{"formula": "AgSmTe₂", "sg": "#164", "xc": "HSEsol", "E_form [eV/atom]": -1.11}
{"formula": "Fe₂O₃", "sg": "#15", "xc": "r2SCAN+U", "mass per unit volume [g/cm^3]": 4.84, "E_hull (compound itself excluded from the hull) [meV/atom]": 59, "experiment": "Fe2O3 (hematite, R-3c): density = 5.25 g/cm³"}
{"formula": "Cu2CdHfTe4", "sg": "P-42m", "xc": "DD-r2SCANH with spin-orbit coupling", "E_g^dir − E_g (DD-r2SCANH) [eV]": 0.03}
{"formula": "I₂O₃Th₂", "sg": "#164", "xc": "HSE", "calculated E_g (direct) [eV]": 4.01}
{"formula": "LuN₃W", "sg": "#26", "xc": "r2SCAN+rVV10", "calculated VBM–CBM gap [eV]": 1.46}
{"formula": "KBe2F5", "sg": "I-42m", "xc": "r2SCAN+rVV10", "mass per unit volume [g/cm^3]": 2.02, "E_hull (compound itself excluded from the hull) [meV/atom]": 78, "cohesive energy [eV/atom]": 5.02}
{"formula": "Cu₄InLu", "sg": "#216", "xc": "GGA-PBE", "mass per unit volume [g/cm^3]": 9.71, "E_hull (compound itself excluded from the hull) [meV/atom]": -56, "cohesive energy [eV/atom]": 3.71, "density of states at the Fermi energy [per eV per atom]": 0.11}
{"formula": "N₃Na", "sg": "#140", "xc": "r2SCAN+rVV10", "total magnetic moment per atom [μB per atom]": 0.00}